Computed values

PET-OMAD-S (machine-learned potential) predicts that the Mo-Ag compound MoAg in Pmma, No. 51 has a lowest Γ-point phonon frequency excluding acoustic modes (imaginary reported as negative) of -56.76 cm-1.
PBE gives MgSb2O6 in P42/mnm (+3% biaxial strain in the (001) plane, other dimensions held) a lowest Γ-point phonon frequency excluding acoustic modes (imaginary reported as negative) of 102.6 cm-1.
MACE-MPA-0+D3(BJ) (machine-learned potential) gives CdSnGe2O7 in C2 a lowest Γ-point phonon frequency excluding acoustic modes (imaginary reported as negative) of 37.66 cm-1.
PET-OMat-S+D3(BJ) (machine-learned potential) predicts that CdCl2-type NiCl2 in R-3m (-3% biaxial strain in the (0001) plane) has a lowest Γ-point phonon frequency excluding acoustic modes (imaginary reported as negative) of 177.0 cm-1.
rigid-ion Morse (force field) predicts that the barium calcium zirconium oxide BaCaZr₂O₆ in Amm2, No. 38 has a lowest Γ-point phonon frequency excluding acoustic modes (imaginary reported as negative) of -67.99 cm-1.
SevenNet-0 (machine-learned potential) gives the Ti-Al compound TiAl in P-6m2, No. 187 (pressure: 12 GPa) a lowest Γ-point phonon frequency excluding acoustic modes (imaginary reported as negative) of 141.9 cm-1.
LDA predicts that ordered Al₀.₂₅In₀.₇₅P in P-43m, No. 215 has a lowest Γ-point phonon frequency excluding acoustic modes (imaginary reported as negative) of 64.15 cm-1.
SevenNet-l3i5 (machine-learned potential) predicts that Cu3SSe2 in P3m1 has a lowest Γ-point phonon frequency excluding acoustic modes (imaginary reported as negative) of -31.50 cm-1.
PBEsol gives MgH₂TeO₅ in C2/c, No. 15 (remark: doubtful) a lowest Γ-point phonon frequency excluding acoustic modes (imaginary reported as negative) of 56.55 cm-1.
PBE gives MgHgZn2O4 in P3m1 (+6.75% shear strain between [0001] and [1-100]) a lowest Γ-point phonon frequency excluding acoustic modes (imaginary reported as negative) of 34.91 cm-1.
r2SCAN+rVV10 predicts that the chromium selenide CrSe₂ in P6₃/mmc, No. 194 has a lowest Γ-point phonon frequency excluding acoustic modes (imaginary reported as negative) of 25.13 cm-1.
PET-OMat-S (machine-learned potential) gives the yttrium manganese vanadium germanide YMn₃V₃Ge₆ in P6mm, No. 183 a lowest Γ-point phonon frequency excluding acoustic modes (imaginary reported as negative) of 104.9 cm-1.
Stillinger-Weber (force field) predicts that ZnHg₂S₂Se in Cm, No. 8 has a lowest Γ-point phonon frequency excluding acoustic modes (imaginary reported as negative) of 60.34 cm-1.
LDA gives rocksalt AgF in Fm-3m, No. 225 ([001] axis strained uniaxially by -1.2%) a lowest Γ-point phonon frequency excluding acoustic modes (imaginary reported as negative) of 206.0 cm-1.
PBE+D3(BJ) gives the zirconium chloride ZrCl₄ in P2/c, No. 13 a lowest Γ-point phonon frequency excluding acoustic modes (imaginary reported as negative) of 42.67 cm-1, a ⟨ε∞⟩ of 3.372 and a direction-averaged n(0) of 1.836.
r²SCAN predicts that Hg₄SSe₂Te in P3m1, No. 156 has a lowest Γ-point phonon frequency excluding acoustic modes (imaginary reported as negative) of 14.70 cm-1.
PBEsol gives orthorhombic PtSi in Pnma (at 3 GPa) a lowest Γ-point phonon frequency excluding acoustic modes (imaginary reported as negative) of 17.67 cm-1.
PET-OMAD-S (machine-learned potential) predicts that the La-In compound La₅In₃ in P6₃/mcm, No. 193 (remark: doubtful: it relaxed to a cell whose proportions differ from the given one's by over 8%) has a lowest Γ-point phonon frequency excluding acoustic modes (imaginary reported as negative) of -72.85 cm-1.
PBEsol predicts that wurtzite ZnS in P63mc has a lowest Γ-point phonon frequency excluding acoustic modes (imaginary reported as negative) of 65.13 cm-1 and a ⟨ε∞⟩ of 5.990. As measured, ZnS (phase not stated) has an electronic permittivity of 5.07 (square of refractive index, labelled sodium D line).
MACE-MPA-0 (machine-learned potential) gives HfNbO4 in P-4m2 a lowest Γ-point phonon frequency excluding acoustic modes (imaginary reported as negative) of 60.40 cm-1.
SevenNet-l3i5 (machine-learned potential) predicts that the barium bismuth niobium oxide Ba₂BiNbO₆ in P4/mmm, No. 123 has a lowest Γ-point phonon frequency excluding acoustic modes (imaginary reported as negative) of -196.7 cm-1.
SevenNet-l3i5 (machine-learned potential) predicts that the lithium tungsten oxide LiWO₃ in R-3c, No. 167 has a lowest Γ-point phonon frequency excluding acoustic modes (imaginary reported as negative) of -264.4 cm-1.
PET-OMAD-S (machine-learned potential) predicts that Lu3ZrTe4 in Pm-3m has a lowest Γ-point phonon frequency excluding acoustic modes (imaginary reported as negative) of -95.13 cm-1.
SCAN gives a nanosheet of GeS₂ (remark: doubtful: the result may have an error that comes from the set-up or the analysis) a lowest Γ-point phonon frequency excluding acoustic modes (imaginary reported as negative) of -70.12 cm-1.
PBEsol gives GaAl2As3 in P3m1 a lowest Γ-point phonon frequency excluding acoustic modes (imaginary reported as negative) of 60.40 cm-1.
PET-OMat-S (machine-learned potential) predicts that the lanthanum nickel gallium silicide LaNi₂GaSi in I4mm, No. 107 has a lowest Γ-point phonon frequency excluding acoustic modes (imaginary reported as negative) of 68.30 cm-1.
SevenNet-0 (machine-learned potential) predicts that the Ag-Ni-Cu compound AgNiCu₂ in Cm, No. 8 has a lowest Γ-point phonon frequency excluding acoustic modes (imaginary reported as negative) of 83.81 cm-1.
r2SCAN+D3(BJ) predicts that Sb₂S₃ in C2/m, No. 12 (biaxially strained by +3% in the (001) plane, cell otherwise fixed) has a lowest Γ-point phonon frequency excluding acoustic modes (imaginary reported as negative) of 23.12 cm-1.
SevenNet-l3i5 (machine-learned potential) gives the calcium copper iron oxide Ca₂CuFeO₄ in P4/mmm, No. 123 a lowest Γ-point phonon frequency excluding acoustic modes (imaginary reported as negative) of -78.39 cm-1.
PBE gives ordered AlP₀.₂₅As₀.₇₅ in Amm2, No. 38 a lowest Γ-point phonon frequency excluding acoustic modes (imaginary reported as negative) of 74.70 cm-1.
PET-OMAD-S (machine-learned potential) gives MgCuSn in F-43m a lowest Γ-point phonon frequency excluding acoustic modes (imaginary reported as negative) of 160.8 cm-1.
SevenNet-l3i5 (machine-learned potential) predicts that HfWO5 in Pmn21 has a lowest Γ-point phonon frequency excluding acoustic modes (imaginary reported as negative) of -32.41 cm-1.